Simulation summary

## first transition state in the aqueous cleavage of the Sc-N bond of ScF2(H2O)-NHSc(OH)2(H2O) (a cluster model of ScN) by H2O2 (keeping its O-O bond), 3 further explicit waters, etchant at 1 mol/L, a path on which the metal first binds the new group; at this point: Sc-O forms and H transfer
ωB97M-V/SMD//B3LYP-D4 results
Sc-N Wiberg bond order (bond to the leaving group): 0.52
intrinsic atomic orbital charge on the central Sc: 1.48 e
intrinsic atomic orbital charge on the leaving N: -1.00 e
Sc-O Wiberg bond order (forming bond): 0.07